Simulation summary

With transition-state theory on rev-vdW-DF2//r2SCAN+rVV10 (no better than guessing on published processes), we obtain for the initial uptake of HfCl4 after the inhibitor butanal (100 Pa; a layer with a one-molecule gap in each cell wherever it stays) on bare TiN(100) versus amorphous SiO₂ with 4.1 OH per nm² (partial pressure of the precursor: 10 Pa) (remark: this method missed its lab check on sticking probabilities; first steps on ideal surfaces, not a film's selectivity; one patch of a glass that a learned potential made; the limits are for a further step that takes 1 s or no time; the slab has a lower form; this approach missed its lab check on selectivity; uptake on TiN(100) is rough) a lower limit of log10 of the uptake rate on TiN(100) over that on SiO2 (350 °C) of -4.3 and a upper limit of log10 of the uptake rate on TiN(100) over that on SiO2 (350 °C) of -3.3.